DFT results

When SnAu₂Ba (space group R-3m) is calculated with SevenNet-0 (machine-learned potential), the formation energy per atom is -0.65 eV atom⁻¹.